With rev-vdW-DF2, we obtain for the Ru(10$\bar{1}$5) surface reaction C2(ad) → 2 C(ad) a transition-state C–C bond length for the bond being broken of 2.25 Å, a modulus of the imaginary harmonic frequency of the transition structure on a rigid slab of 275 cm-1, a net Bader charge of the adsorbate at the transition state of -1.03 e and an E$_{ZPE}$(TS) − E$_{ZPE}$(IS) of -0.04 eV.
With rev-vdW-DF2, we obtain for CH$_{2}$CO* → CH$_{2}$* + CO* on Mo(321) a transition-state C–C bond length for the bond being broken of 2.18 Å, a modulus of the imaginary harmonic frequency of the transition structure on a rigid slab of 304 cm-1, a net Bader charge of the adsorbate at the transition state of -1.49 e and an E$_{ZPE}$(TS) − E$_{ZPE}$(IS) of -0.08 eV.